- monolayer WSSe (S side down) on Ti(10-10): r2SCAN+rVV10 (remark: the sheet didn't stay whole) work of adhesion W_adh for rigid separation 3.79 J m⁻², interfacial separation d_int 1.55 angstrom, contact work function 3.94 eV, change in vacuum level upon adsorption of the 2D material 0.373 eV
- monolayer WSSe (S side down) contacted by PtTe2: r2SCAN+rVV10 work of adhesion W_adh for rigid separation 0.282 J m⁻², interfacial separation d_int 3.46 angstrom, contact work function 4.39 eV, change in vacuum level upon adsorption of the 2D material -0.602 eV
- monolayer MoSSe (S side down) contacted by Ir(111): r2SCAN+rVV10 work of adhesion W_adh for rigid separation 1.36 J m⁻², interfacial separation d_int 2.31 angstrom, contact work function 5.63 eV, change in vacuum level upon adsorption of the 2D material -1.27 eV